Computed values

| Crystal | Symmetry | System | Functional | Remark | Result |
|---|---|---|---|---|---|
| SrHf3N4(01-15) surface | No. 166 | - | r2SCAN | - | surface energy γ 1.48 J/m^2 |
| Sc2Ti2N3 | C2/m | - | r2SCAN | - | elongation of the equilibrium crystal habit 1.18; flatness of the minimum-surface-energy crystal shape 1.012; percentage area of the main crystallographic form in the equilibrium habit 69 %; mean specific surface energy of the Wulff polyhedron 1.64 J/m^2; formation energy of a 5 nm nanoparticle -1.650 eV atom⁻¹; Wadell sphericity of the Wulff polyhedron 0.82 |
| Pt15MoSe16 | Fmm2 | - | r2SCAN | - | G 23 GPa; modulus of elasticity 65 GPa |
| Fe2AlB2 | Cmmm | (111) surface | r2SCAN | - | Ead (intact H2O, r2SCAN) -0.46 eV |
| Be16Ge8Si8P31N | No. 1 | - | r2SCANh | - | ΔHf -0.40 eV atom⁻¹ |
| Ba2Hf7O16 | R-3 | - | r2SCAN+rVV10 | - | G 92 GPa; modulus of elasticity 240 GPa |
| Sc5HfN6 | C2/m | - | r2SCAN | - | volume 11.4 Å3/atom |
| Mn3GaC(3 1 0) surface | No. 221 | - | r2SCAN | - | surface energy γ 1.72 J/m^2 |
| Hf2TiN2 | No. 71 | - | r2SCAN | - | bulk modulus 209 GPa |
| VRuP2 | Pmc21 | (110) surface | the study of adsorption in HSE06 (starting from r2SCAN's structures) | - | DFT-HSE06 adsorption energy of atomic hydrogen -0.50 eV; DFT-HSE06 adsorption energy of atomic nitrogen -0.14 eV; E_ads(H) − E_ads(N) (HSE06) -0.36 eV |
| Mg26GeSe27(1 0 0) surface | No. 225 | - | r2SCAN | - | surface energy γ 0.39 J/m^2 |
| barium chromate | No. 62 | - | PBEsol, harmonic | - | PBEsol frequency of the lowest zone-center optical mode (imaginary given as negative) -50 cm^-1; highest zone-centre vibrational frequency in PBEsol neglecting LO–TO splitting 990 cm^-1; lowest phonon frequency at cell-doubling q-points (PBEsol, negative if imaginary) -40 cm^-1; PBEsol frequency of the most unstable phonon mode (negative, or 0 if no mode is unstable) -50 cm^-1 |
| BaZn2Al5 | No. 71 | - | r2SCAN | - | mean energy for a set of vacant lattice sites 0.55 eV |
| YAlGe | No. 63 | - | r2SCAN | - | G 62 GPa; modulus of elasticity 150 GPa |
| D03 TaW3 | - | - | r2SCAN+rVV10 | - | calculated E_gap 0.00 eV |
| GaZr4N3 | No. 194 | compare: mixture | RPBE against the same mixture relaxed again | - | E_RPBE(compound) − E_RPBE(competing-phase mixture) 2 meV per atom |
| InGaTe3(0 1 0) surface | No. 9 | - | the study of adsorption in HSE06 (starting from r2SCAN+rVV10's structures) | - | E_ads of NH3 (HSE06) -1.07 eV |
| ThPd(2 1 0) surface | No. 62 | - | r2SCAN | - | work function Φ 3.29 eV |
| Cu12As4S13 | I-43m | (110) surface | RPBE | - | RPBE ΔE_ads(*N) 1.70 eV |
| La32SbN31 | No. 221 | - | r2SCAN | - | theoretical density 6.77 g/cm^3; energy above the convex hull of competing phases 73 meV per atom; atomization energy per atom 5.79 eV atom⁻¹ |
| Mn2CrSbO6 | P21/c | (011) surface | r2SCAN+U+rVV10 | about 0.9 eV more on a face of like energy | χ (semilocal DFT) 2.73 eV; semilocal ionization energy 5.14 eV |
| Ta6Zn7(10-11) surface | No. 166 | - | r2SCAN | - | surface energy γ 2.41 J/m^2 |
| Ag2HgSnTeS3 | No. 8 | - | G0W0@r2SCAN (with r2SCAN's spin-orbit coupling added) | - | smallest direct bandgap in single-shot GW (G₀W₀) with spin–orbit effects 0.55 eV; calculated ΔEg (direct minus fundamental, SOC-corrected G0W0) 0.00 eV |
| BaCu4S4 | No. 87 | - | r2SCANh | - | volume 18.8 Å3/atom |
| CuGaTeS(2 0 -1) surface | No. 9 | - | r2SCAN | - | surface energy γ 0.41 J/m^2 |
| Ag8Bi7MoF32 | No. 12 | - | r2SCAN0 | - | volume 15.0 Å3/atom |
| Zr2Zn3Ga | No. 69 | - | RPBE | - | RPBE ΔE_ads(*C) 1.46 eV |
| β-Nb2N | P-31m | (10-10) surface | PBEsol | - | work function Φ 3.40 eV |
| InGaN2 | No. 33 | - | HSE06 | - | bulk modulus calculated with the HSE06 hybrid functional 169 GPa; shear modulus (HSE06) 84 GPa; Young's modulus calculated with HSE06 216 GPa |
| wittichenite (BiCu3S3) | - | - | HSE06 with spin-orbit coupling | - | Eg,dir − Eg (HSE06+SOC) 0.15 eV; Eg(HSE06) − Eg(HSE06+SOC) 0.40 eV |
| Pd3Se2(10-11) surface | No. 155 | - | RPBE | - | RPBE ΔE_ads(*H) 0.31 eV; RPBE ΔE_ads(*S) 0.28 eV; RPBE adsorption energy of H relative to that of S 0.03 eV |
| NdNi2Al5 | No. 71 | - | r2SCAN | - | current spin polarisation (positive for majority spin) 0.00 %; min. plasma freq. over all directions 4.55 eV; max. eigenvalue of the ωp tensor 5.26 eV; resistivity–MFP product 15.1 10⁻¹⁶ Ω m²; best-axis ρλ product 13.2 10⁻¹⁶ Ω m²; highest ρλ among the transport axes 17.7 10⁻¹⁶ Ω m² |